With r2SCAN, we obtain for a neutral Si vacancy in Zn2SiO4 (I-42d) (28-atom cell) a net spin magnetisation per cell of 4 Bohr magnetons.
With LDA, we obtain for a tetragonal TiAu2(0 0 1) slab (I4/mmm) (16.9 Å film) (remark: doubtful) a work function of 5.48 eV.
With PET-MAD-S 1.6 (machine-learned potential), we obtain for monoclinic W2MoSiGe5 (C2) a formation energy per atom of 0.04 eV per atom.
With PBE, we obtain for Mg3SnGe2Si2N8 (P1) a mass density of 4.309 g/cm^3, an average nearest-neighbor distance ⟨dNN⟩ of 1.883 angstrom, an a-axis lattice constant of 5.333 angstrom, a lattice constant b of 5.478 angstrom, a unit cell dimension c of 6.664 angstrom and an average bond length from Mg to its 4 closest atoms of 2.144 angstrom.